crystal & symmetry & case & theory & remark & substitutional energy [eV] \\
\hline
BaLaCuSe$_{3}$ (barium lanthanum copper selenide) & Pnma & Sr dopant on a La site, on 1 of 8 sublattice sites & DFT-HSE06 & doubtful: it includes the strain energy of another functional's geometry & 2.33 \\
Y$_{2}$VPO$_{8}$ & I$\bar{4}$m2 & S dopant on an O site (next to 1 P), on 1 of 24 sublattice sites & DFT (LDA) & doubtful: it includes the strain energy of another functional's geometry & 4.43 \\
Zr2TiNi4Sb4 & I-42m & P substituting for Sb (site 1 of 2), 1 in 12 & DFT-HSE06 & doubtful: it includes the strain energy of another functional's geometry & 0.11 \\
intermetallic Sr$_{2}$Rh$_{3}$Sn & R$\bar{3}$m & Ba dopant on a Sr site, on 1 of 8 sublattice sites & mBEEF & doubtful: it includes the strain energy of another functional's geometry & 0.28 \\
Ag3InAl2Se6 & I-4 & Cd substituting for Al (site 3 of 3), 1 in 4 & DFT-HSE06 & doubtful: it includes the strain energy of another functional's geometry & 2.16 \\
intermetallic MgLaZnIn & F$\bar{4}$3m & Ga dopant on a Zn site, on 1 of 8 sublattice sites & DFT-r2SCAN & doubtful: the k-mesh, or the interpolation on it, may be too coarse & -0.21 \\
D019 MoIr$_{3}$ & - & Sb dopant on a Mo site, on 1 of 6 sublattice sites & DFT-HSE06 & - & 1.59 \\
cubic double perovskite Sr$_{2}$AlNbO$_{6}$ & - & Be dopant on an Al site, on 1 of 4 sublattice sites & DFT-r2SCAN & - & 4.97 \\
CaAg2S2 & P-3m1 & Hg substituting for Ag, 1 in 18 & SCAN+rVV10 & doubtful: it includes the strain energy of another functional's geometry & 1.18 \\
La$_{2}$IrGe$_{3}$ (lanthanum iridium germanide) & Fmmm & Pd dopant on an Ir site, on 1 of 4 sublattice sites & DFT-PBEsol & - & -0.49 \\
intermetallic CaMg$_{8}$Y$_{3}$ & P3m1 & La dopant on an Y site (next to 3 Ca, 12 Mg and 1 Y), on 1 of 9 sublattice sites & BLYP & doubtful: it includes the strain energy of another functional's geometry & -0.11 \\
Ga$_{6}$P$_{5}$As & P31m & S dopant on a P site (site 2 of 2), on 1 of 15 sublattice sites & DFT-r2SCAN & doubtful & 0.60 \\
Al$_{3}$NPAs & P1 & Si dopant on a P site (site 2 of 2), on 1 of 8 sublattice sites & DFT-HSE06 & doubtful: it includes the strain energy of another functional's geometry & 2.67 \\
AuCu$_{2}$GeTe$_{4}$ & I$\bar{4}$2m & S dopant on a Te site, on 1 of 16 sublattice sites & DFT-HSE06 & doubtful: it includes the strain energy of another functional's geometry & -0.03 \\
CaRhN (calcium rhodium nitride) & P4/mmm & C dopant on a N site, on 1 of 8 sublattice sites & SevenNet-l3i5 (machine-learned potential) & - & 1.45 \\
Sc$_{3}$In$_{2}$Te$_{6}$ (scandium indium telluride) & C2/m & Bi dopant on an In site, on 1 of 6 sublattice sites & DFT (LDA) & doubtful: it includes the strain energy of another functional's geometry & 0.79 \\
Ta$_{5}$Ti$_{3}$C$_{8}$ (tantalum titanium carbide) & C222 & W dopant on a Ti site (site 2 of 2), on 1 of 6 sublattice sites & DFT-PBEsol & - & 2.22 \\
TaS$_{2}$ (tantalum sulfide) & R$\bar{3}$m & Te dopant on a S site (site 2 of 2), on 1 of 16 sublattice sites & rVV10 & - & 1.53 \\
intermetallic CoPd$_{2}$Ni & P$\bar{6}$m2 & Au dopant on a Ni site, on 1 of 9 sublattice sites & DFT-r2SCAN & - & -0.30 \\
CaGa$_{4}$O$_{7}$ (calcium gallium oxide) & C2/c & C dopant on an O site (site 1 of 4), on 1 of 14 sublattice sites & DFT-HSE06 & - & 7.69 \\
ScO$_{2}$ (scandium oxide) & C2/m & Se dopant on an O site (next to 4 Sc), on 1 of 16 sublattice sites & DFT-PBEsol & - & 6.37 \\
YZr3N4 & Pm-3m & Ta substituting for Zr, 1 in 12 & r2SCAN+SOC & - & 2.13 \\
ScCuOS & R$\bar{3}$m & Cl dopant on an O site, on 1 of 8 sublattice sites & DFT-r2SCAN & - & 4.54 \\
intermetallic Pd$_{3}$In$_{7}$ & Im$\bar{3}$m & Ni dopant on a Pd site, on 1 of 12 sublattice sites & DFT-r2SCAN & - & 0.99 \\
Y2ScInN4 & Pmm2 & P substituting for N (next to 3 In, 2 Sc and 1 Y), 1 in 16 & DFT (LDA) & doubtful: it includes the strain energy of another functional's geometry & 2.24 \\
CdZnSi$_{2}$P$_{4}$ & I$\bar{4}$ & Hg dopant on a Cd site, on 1 of 5 sublattice sites & r2SCAN+D4 & - & 0.60 \\
Ni$_{2}$SiO$_{4}$ & Fd$\bar{3}$m & C dopant on a Ni site, on 1 of 16 sublattice sites & DFT-HSE06 & doubtful: it includes the strain energy of another functional's geometry & 7.00 \\
TlGaF$_{6}$ (thallium gallium fluoride) & R$\bar{3}$ & Al dopant on a Ga site, on 1 of 4 sublattice sites & DFT-PBEsol & - & -3.59 \\
SrAgCuSi$_{2}$ (strontium silver copper silicide) & I$\bar{4}$m2 & Cd dopant on an Ag site, on 1 of 5 sublattice sites & DFT-PBEsol & - & 0.25 \\
SnGeSi$_{4}$ & Pm & Ga dopant on a Si site (site 4 of 8), on 1 of 16 sublattice sites & DFT (LDA) & doubtful: it includes the strain energy of another functional's geometry & -0.05 \\
Sc$_{4}$Ru$_{7}$Ge$_{6}$ (scandium ruthenium germanide) & Im$\bar{3}$m & Bi dopant on a Ge site, on 1 of 12 sublattice sites & r2SCAN+SOC & - & 1.47 \\
Ga$_{8}$Te$_{4}$Se$_{3}$S & P1 & I dopant on a Se site (site 2 of 3), on 1 of 6 sublattice sites & DFT (LDA) & doubtful: it includes the strain energy of another functional's geometry & 0.80 \\